Computed values

formula & space group & case & method & volume [Å³ per atom] \\
\hline
Cd$_2$CuTi$_6$ & No. 69 & +2.25% uniaxial strain parallel to [010] & DFT-PBEsol & 17 \\
LaCuOTe & P4/nmm & - & DFT (r2SCAN) & 20 \\